Computed values

hybrid DFT (HSE06) predicts that tetragonal AlAg2 (space group I4/mmm) (remark: without LO-TO splitting) has a highest optical phonon frequency at Γ of 205 cm-1.
DFT (PBEsol) predicts that monoclinic Re3Al2Si4 (space group C2) has a ΔHf of -0.39 eV atom⁻¹.
HISS gives delafossite CuAlO2 (space group R-3m) (+2% biaxial strain parallel to (10-10)) a theoretical band-gap energy of 4.14 eV.
hybrid DFT (HSE06) gives GdTaO4 (space group P2/c) (+4.5% shear strain between [010] and [100]) a lowest optical phonon frequency at Γ (imaginary shown as negative) of 102.9 cm-1.
MS-PBEl predicts that CsLiCdO2 (space group P3m1) has a CBM effective mass of 0.30 mₑ.
RPA@r2SCAN predicts that rhombohedral Y2TeH4 (space group R-3m) (remark: doubtful: it includes the strain energy of another functional's geometry) has a ΔHf of -0.95 eV atom⁻¹.
SCAN predicts that monoclinic ordered Mg0.6Zn0.1Cd0.3 (space group Cm) (remark: doubtful: it includes the strain energy of another functional's geometry) has a ΔH_mix relative to Mg3Zn2 (Immm) and Mg3Cd2 (Immm) of 7.233 meV atom⁻¹.
hybrid DFT (HSE06) predicts that tetragonal Li2GaVO4 (space group I-4) (remark: without LO-TO splitting) has a highest optical phonon frequency at Γ of 706 cm-1.
DFT (r2SCAN) gives tetragonal Rb2ZnSnTe4 (space group I-42m) a lattice parameter a of 8.924 Å, a c lattice constant of 7.233 Å, a D_calc of 4.990 g/cm3, an average distance from each atom to its closest neighbor of 2.951 Å and an average distance from Rb to its 10 nearest neighbors of 3.760 Å.
DFT (r2SCAN) gives Sr2PtCo3 (space group R-3m) a lowest optical phonon frequency at Γ (imaginary shown as negative) of 68.94 cm-1.
DFT (r2SCAN) predicts that tetragonal V2Ru3Zn (space group P4/mmm) (under uniaxial strain of -2.4% in the [001] direction) has an atomic volume of 13.2 Å³ per atom.
HSE03 gives monoclinic InNbO4 (space group C2/m) a theoretical smallest valence-to-conduction band gap at the same k-point of 5.346 eV.
WC predicts that trigonal Pb2HgSSe2 (space group P3m1) (lattice fixed to that of Cd2HgSSe2) (remark: doubtful: a control may not isolate what it is meant to, or may not be quite as described) has a theoretical band-gap energy of 0.25 eV.
DFT (PBEsol) predicts that tetragonal ordered Cd0.5Zn0.5O (space group I-42d) has an atomic volume of 13.7 Å³ per atom.
MACE-MPA-0 (machine-learned potential) gives rhombohedral NaBaSrO6I (space group R3) a lowest optical phonon frequency at Γ (imaginary shown as negative) of 75.33 cm-1.
hybrid DFT (HSE06) gives trigonal ordered Mg0.5Hg0.5Se0.25Te0.75 (space group P3m1) a theoretical band-gap energy of 0.53 eV.